Compound; Space group; Case; Method; Work function [eV]
Heusler Pd2MnAl; Fm-3m; (100) surface, ending in 2 Pd over MnAl; r2SCAN; 4.72